Simulation summary

bare hexagonal La2O3(0001), Si atom (in H2ISi; bonded to 2 H and I, and to O of the surface) of reacted SiH2I2 (split into H2ISi (on La and O) and I (on La)), coverage 0.83 per nm²; r2SCAN on r2SCAN+rVV10 geometries (remark: other products may be lower); ground-state partial charge on Si from Bader analysis: 2.67 e
hydroxylated (1̄11) surface of monoclinic HfO₂ with 2.3 terminal and 2.3 bridging OH groups per nm², C atom (in C11H19O2; bonded to O and 2 C; one of 2 alike) of reacted 2,2,6,6-tetramethyl-3,5-heptanedione (enol) (split into C11H19O2 (on Hf) and H (on O)), coverage 0.57 per nm²; r2SCAN ΔSCF on r2SCAN+rVV10 geometries (remark: not checked against measurements; other products may be lower); core-level C 1s binding-energy shift (relative to C bonded to O and 2 C in gaseous Hthd, a mean over 2 such atoms): -0.35 eV; initial-state part of the C 1s shift (relative to C bonded to O and 2 C in gaseous Hthd, a mean over 2 such atoms): 0.88 eV; final-state (screening) part of the C 1s shift (relative to C bonded to O and 2 C in gaseous Hthd, a mean over 2 such atoms): -1.23 eV
H₃O⁺-promoted hydrolysis of the Si–N bond of the Si3N4 model cluster SiF₃-N(SiH₃)₂ in water, 6 further explicit waters, etchant at 1 mol/L, associative path; r2SCAN-D4/SMD//B3LYP-D4 (remark: this method missed its lab check; probably too high, as the hydronium must stay beside the bond); Gibbs free energy of association of the separated reactants into the reactant complex at 25 °C: 30.1 kJ mol⁻¹; G_rel of the 1st TS (forming Si–O bond, 25 °C, zero at separated reactants): 37.5 kJ mol⁻¹; G(first intermediate, adduct) − G(separated reactants) at 25 °C: 15.9 kJ mol⁻¹; relative free energy at 25 °C of the adduct formed as the second intermediate, with the sum of the isolated reactants set to zero: 18.0 kJ mol⁻¹; G_rel of the 3rd TS (H transfer, T = 25 °C, zero at separated reactants): 24.6 kJ mol⁻¹; Gibbs energy ΔG at 25 °C of the third intermediate (an adduct) referenced to infinitely separated reactants: 10.8 kJ mol⁻¹
gaseous MgH(NH2), name: amidohydridomagnesium; G0W0@ωB97X-D3(BJ)//ωB97X-D3(BJ); binding energy of occupied level 1, counted from the highest, with levels of like energy grouped: 8.9 eV
cubic AlP, Bi-on-P substitution; r2SCAN with HSE06 band edges + a polaron self-interaction correction (remark: such peaks were too low in GaN); free-to-bound emission peak (radiative electron capture, initial q = +1): 1.55 eV
tetragonal (P42/nmc) HfO2 with Ba on 3.12% of the cation sites and Mo on 3.12% of the cation sites, stress-free, one quasi-random Hf30BaMoO64 cell; HSE06 (remark: not checked against measurements; the tetragonal cell is distorted, and is tetragonal only on average); shortest pseudocubic lattice parameter: 5.093 Å; intermediate pseudocubic lattice parameter: 5.098 Å; pseudocubic long-axis length: 5.249 Å
Cu (space group #225), Y diffusion by exchange with a vacancy, on Cu's site, paired with a vacancy of Cu; r²SCAN (remark: this method missed its lab check on differences between solutes); activation energy of diffusion with equilibrium vacancies: 1.29 eV; extrinsic diffusion activation energy (fixed vacancy concentration): 0.13 eV
AlSc (space group #221), Zr diffusion by exchange with a vacancy, on Sc's site, paired with a vacancy of Sc; optB86b-vdW on r2SCAN geometries (remark: not checked against measurements; the whole cell distorts, so it may depend on the cell's size; activation energies built on it missed their lab check); 3D migration barrier: 1.58 eV; maximum saddle-point energy of the dopant-moving jumps, with the lowest dopant–vacancy pair as zero: 1.58 eV
rhenium in place of an hafnium atom in amorphous Hf₄₁Si₁₁N₄₈, mean over sites; PBEsol on r2SCAN geometries (remark: not checked against measurements; a learned potential made the glass; the electronic state varies in some hops; some hops don't start from their lowest state; some hops end in hardly any well; sites were chosen for an easy hop of the host's atom); jump barrier into an adjacent hafnium vacancy: 1.65 eV; activation energy offset from hafnium self-diffusion by vacancy hopping (migration energy difference minus vacancy binding energy): 0.26 eV
bixbyite In₂O₃ (space group #206), Mo-O pair (Mo_{In}–Oᵢ), charge 0, C1 symmetry, local vibrational mode: the highest of 6; r²SCAN; vibration angle of the defect's O atom from a ⟨110⟩ direction: 17 deg
NH₃(ad) → NH₂(ad) + H(ad) on Mo(110) with toluene precoverage 1.1 nm⁻², 1.75 nm² cell; RPBE//rev-vdW-DF2 (remark: the clean surface's cell may differ in width); transition-state destabilization relative to the clean surface, both energies referenced to the gas (positive = less stable): 0.10 eV
Si, Ge-F pair (Ge_{Si}–Fᵢ), net spin 1 μB at charge 0 and 0 μB at charge -1, in a metastable form at charge -1; DD-r2SCAN (remark: one charge is never the lowest (negative U); it has rearranged away from the named sites; the pair isn't bound at some charges; one charge would lose its carrier to a band; such values missed their lab check); vertical photoionization energy for electron emission from charge state -1: 0.14 eV; vertical photoluminescence energy for hole capture at charge -1: 1.00 eV
cleavage of the Ge–Si bond by aqueous HF₂⁻ in the Ge(OH)F₂-SiH₃ cluster model of SiGe, 3 further explicit waters, etchant at 1 mol/L, associative path; PBE0-D3(BJ)/SMD//B3LYP-D4 (remark: this method missed its lab check; no saddle was found, so a constrained structure stands in for it); G_rel of the 1st TS (forming Ge–F bond, 25 °C, zero at separated reactants): 27.4 kJ mol⁻¹
Cl transfer from adsorbed SiClCH₃ to the Si/Ti-terminated C54-TiSi₂(131) surface (unit cell with a < b < c) to give SiCH₃* and Cl*; harmonic transition-state theory on optB88-vdW//rev-vdW-DF2 (remark: the same calculation in rev-vdW-DF2 missed its lab check on barriers); 200 °C forward rate constant, log10(k/s⁻¹): 11.6; 300 °C forward rate constant, log10(k/s⁻¹): 11.7; 400 °C forward rate constant, log10(k/s⁻¹): 11.7; 300 °C reverse rate constant per site at unit coverages, log10(k/s⁻¹): 2.9
gaseous Pt(MeCp)(CH3)2(PH2); ωB97X-D3(BJ); dipole moment: 2.43 D
Al₂O₃-on-GaN heterostructure with (0001) substrate orientation, Ga atom (bonded to 4 N at 1.92 to 2.10 Å; 4.6 Å from the defect's centre; 1.5 Å into the GaN from the interface at the Ga face (0001) of GaN) at a Ga vacancy (charge -3; 6.1 Å into the GaN from the interface at the Ga face (0001) of GaN) in a stack; PBEsol ΔSCF on HSE06 geometries (remark: atoms' shifts narrowly missed their lab check; one small model of the interface; the glass has partly ordered); Ga 2p BE shift (reference: mean line position inside defect-free GaN): -0.74 eV; initial-state term of the Ga 2p XPS chemical shift, measured from the mean peak position within the GaN layer of the defect-free model: -0.84 eV; final-state shift ΔE_fin(Ga 2p) relative to the defect-free GaN interior mean: 0.10 eV
the product complex of the gas-phase protolysis Ir(acac)(CO)2 + PH3 → Ir(PH2)(CO)2 + Hacac, singlet; Hacac: acetylacetone (enol), acac: acetylacetonate; r2SCAN-D4//ωB97X-D3(BJ) (remark: not checked against measurements); H_rel (298 K, separated reactants as zero): 20.0 kJ mol⁻¹
TiB₂ (space group #191), Bi diffusion by exchange with a vacancy, on Ti's site, paired with a vacancy of Ti; r²SCAN (remark: not checked against measurements; an upper bound; activation energies built on it missed their lab check); migration energy in the (001) plane: 5.58 eV; upper bound on the 3D migration barrier: 8.79 eV; maximum saddle-point energy of the dopant-moving jumps, with the lowest dopant–vacancy pair as zero: 0.89 eV
(111)-oriented CoSi₂ with a bare surface ending in the atomic planes Si, Co, Si, Cl atom (in Cl2OW; bonded to W, and to Si and Co of the surface) of reacted WOCl4 (split into Cl2OW (on Co and Si), Cl (on Si) and Cl (on Co and Si)), coverage 0.91 per nm²; RPBE ΔSCF on r2SCAN+rVV10 geometries (remark: its lab check passed, but had no case like this; other products may be lower); Cl 2p3/2 BE (vs. EF, one-point calibration to experiment): 199.16 eV
short-circuited Ru(0001)/HfO₂(111)/Ru(0001) capacitor with a polar Pca2_1 film, 6 cation planes thick, hcp Ru strained to fit the film, abrupt single-domain model, polarization counted from cubic fluorite, with 1 O added for each outermost cation at its top interface; LDA on r2SCAN+rVV10 geometries (remark: not checked against measurements; such voltages were far off in lab checks, mostly with the wrong sign); V_built-in (top-electrode minus bottom-electrode electron barrier, zero electric displacement): 0.63 V
H_i near the interfaces of the ZrO₂/SiO₂/Si(001) stack, 1.4 Å into the amorphous ZrO2 from interface 3, the second interface of SiO2 with ZrO2, bonded to 1 O at charge +1, bonded to 2 Zr at charge -1, Fermi level at the VBM of Si, against H2 molecules; HSE06 (remark: one site in one model; not checked against measurements); E_form(q = +1): -0.41 eV
rutile TiO₂ with 2 In_Ti and 2 H_i per 8-f.u. cell, lowest arrangement found, stress-free, space group Pm, the ideal rutile cell's axes a ≤ b, single domain at 0 K and fixed strain; GGA-PBEsol (remark: the same calculation in r2SCAN+rVV10 missed its lab check; the cell is polar, so this may be a frozen ferroelectric's response; undoped rutile TiO2 comes out much too soft); smallest principal value of the zero-frequency dielectric tensor: 25.9; middle eigenvalue of ε_static: 56.1; highest principal value of the static permittivity tensor: 130
B1-SrO/B1-BaO (111) superlattice, 2 and 2 cation planes in turn, stress-free, space group R-3m, pseudocubic axes a ≤ b ≤ c; PBEsol on r2SCAN+rVV10 geometries (remark: not checked against measurements); average BEC of Sr along a: 2.49 e; site-averaged b-axis Born effective charge of strontium: 2.49 e; mean Z*cc(Sr): 2.49 e; average BEC of Ba along a: 2.74 e; site-averaged b-axis Born effective charge of barium: 2.74 e; mean Z*cc(Ba): 2.74 e
wurtzite BeO (space group #186), Rh-on-Be substitution; r2SCAN with HSE06 band edges (remark: less sure for a partly filled d or f shell; an unsure finite-size correction; the carriers may be the host's own; a charge may not be stable; the host's gap may be too narrow); (3+/2+) defect level above the top of the valence band: 0.53 eV; (3+/2+) defect level below the bottom of the conduction band: 9.03 eV